DFT-HSE06 run on m-HfO₂, point defect V_O, charge +1, spin 1/2, on the O site with 3 Hf at a mean 2.08 Å, about C1 symmetry, nucleus: Hf with 6 O at 2.03 to 2.17 Å, 4.1 Å from the atom with the most spin (remark: hardly checked against measurements for such a metal; the orbital term is left out, and may be large; the isotropic part lacks core polarization) finished: ¹⁷⁷Hf principal hyperfine coupling constant (smallest in magnitude) = 94.1 MHz, hafnium-177 hyperfine interaction tensor eigenvalue with the middle absolute value = 97.8 MHz, hafnium-177 hyperfine interaction tensor eigenvalue farthest from zero = 122 MHz